- BiBrCdS2 (C2/m): DFT (r2SCAN) density 6.08 g/cc, energy above the convex hull of competing phases -7 meV/atom, cohesive energy per atom 2.83 eV per atom
- LiNaO3Si (P21): DFT (r2SCAN) volume 11 Å³/atom